Simulation summary

When MgSc2Sn2(100) (P4/mbm, tetragonal) (3.7 Å thick) is calculated with DFT-PBEsol, the surface formation energy is 1.23 J m-2.